DFT results

Q: What does DFT-r2SCAN give for Fe7Co2 (P-3m1, trigonal) (remark: metallic, and in good metals electrons carry most of the heat)?
A: The ratio of bulk modulus to shear modulus is 1.96, the longitudinal wave speed cL is 6.33 km s⁻¹, the transverse acoustic velocity is 3.49 km s⁻¹, the average sound speed v_avg is 3.89 km s⁻¹, the Debye temperature (ΘD) is 513 K and the lower limit of lattice thermal conductivity is 1.5 W/mK.

Task: estimate the DFT-r2SCAN result for SrPdCu2Ga (Imm2, orthorhombic) (remark: metallic, and in good metals electrons carry most of the heat).
Answer: ratio of bulk modulus to shear modulus 4.77, longitudinal wave speed cL 3.82 km s⁻¹, transverse acoustic velocity 1.54 km s⁻¹, average sound speed v_avg 1.75 km s⁻¹, Debye temperature (ΘD) 196 K and lower limit of lattice thermal conductivity 0.55 W/mK

Q: What does r²SCAN+rVV10 give for CaLa3Y2Se6 (C2/m) (remark: metallic, and in good metals electrons carry most of the heat)?
A: The ratio of bulk modulus to shear modulus is 2.01, the longitudinal wave speed cL is 4.61 km s⁻¹, the transverse acoustic velocity is 2.52 km s⁻¹, the average sound speed v_avg is 2.81 km s⁻¹, the Debye temperature (ΘD) is 282 K and the lower limit of lattice thermal conductivity is 0.61 W/mK.

Q: What does DFT-r2SCAN give for Ca3Al2N4 (C2/c, monoclinic)?
A: The ratio of bulk modulus to shear modulus is 1.59, the longitudinal wave speed cL is 8.32 km s⁻¹, the transverse acoustic velocity is 4.86 km s⁻¹, the average sound speed v_avg is 5.39 km s⁻¹, the Debye temperature (ΘD) is 678 K and the lower limit of lattice thermal conductivity is 1.8 W/mK.

Q: What does DFT-r2SCAN give for Ta5WAs2 (Immm, orthorhombic) (remark: metallic, and in good metals electrons carry most of the heat)?
A: The ratio of bulk modulus to shear modulus is 2.49, the longitudinal wave speed cL is 4.57 km s⁻¹, the transverse acoustic velocity is 2.34 km s⁻¹, the average sound speed v_avg is 2.62 km s⁻¹, the Debye temperature (ΘD) is 299 K and the lower limit of lattice thermal conductivity is 0.76 W/mK.

Task: estimate the DFT-r2SCAN result for Bi4MnS7 (C2/m, monoclinic).
Answer: ratio of bulk modulus to shear modulus 1.66, longitudinal wave speed cL 3.30 km s⁻¹, transverse acoustic velocity 1.91 km s⁻¹, average sound speed v_avg 2.12 km s⁻¹, Debye temperature (ΘD) 216 K and lower limit of lattice thermal conductivity 0.47 W/mK

Q: What does DFT-r2SCAN give for La5ZnSi2 (I4/mcm, tetragonal) (remark: metallic, and in good metals electrons carry most of the heat)?
A: The ratio of bulk modulus to shear modulus is 2.17, the longitudinal wave speed cL is 3.47 km s⁻¹, the transverse acoustic velocity is 1.86 km s⁻¹, the average sound speed v_avg is 2.07 km s⁻¹, the Debye temperature (ΘD) is 201 K and the lower limit of lattice thermal conductivity is 0.42 W/mK.

Q: What does DFT-r2SCAN give for ZrTiMn2 (P4/mmm, tetragonal) (remark: metallic, and in good metals electrons carry most of the heat)?
A: The ratio of bulk modulus to shear modulus is 2.32, the longitudinal wave speed cL is 4.46 km s⁻¹, the transverse acoustic velocity is 2.33 km s⁻¹, the average sound speed v_avg is 2.61 km s⁻¹, the Debye temperature (ΘD) is 303 K and the lower limit of lattice thermal conductivity is 0.77 W/mK.

Q: What does DFT-r2SCAN give for CaFeAuP (P4/nmm, tetragonal) (remark: metallic, and in good metals electrons carry most of the heat)?
A: The ratio of bulk modulus to shear modulus is 2.26, the longitudinal wave speed cL is 4.12 km s⁻¹, the transverse acoustic velocity is 2.17 km s⁻¹, the average sound speed v_avg is 2.43 km s⁻¹, the Debye temperature (ΘD) is 273 K and the lower limit of lattice thermal conductivity is 0.67 W/mK.

Q: What does DFT-r2SCAN give for Hf2TaFe3 (P4/mmm, tetragonal) (remark: metallic, and in good metals electrons carry most of the heat)?
A: The ratio of bulk modulus to shear modulus is 2.21, the longitudinal wave speed cL is 4.66 km s⁻¹, the transverse acoustic velocity is 2.48 km s⁻¹, the average sound speed v_avg is 2.77 km s⁻¹, the Debye temperature (ΘD) is 334 K and the lower limit of lattice thermal conductivity is 0.88 W/mK.

Task: estimate the DFT-r2SCAN result for NdFeSi2 (Cmcm, orthorhombic) (remark: metallic, and in good metals electrons carry most of the heat).
Answer: ratio of bulk modulus to shear modulus 1.48, longitudinal wave speed cL 5.75 km s⁻¹, transverse acoustic velocity 3.43 km s⁻¹, average sound speed v_avg 3.80 km s⁻¹, Debye temperature (ΘD) 434 K and lower limit of lattice thermal conductivity 1.0 W/mK

Task: estimate the DFT-r2SCAN result for La3Ta2O2N5 (I4/mmm, tetragonal).
Answer: ratio of bulk modulus to shear modulus 2.04, longitudinal wave speed cL 6.27 km s⁻¹, transverse acoustic velocity 3.42 km s⁻¹, average sound speed v_avg 3.81 km s⁻¹, Debye temperature (ΘD) 468 K and lower limit of lattice thermal conductivity 1.2 W/mK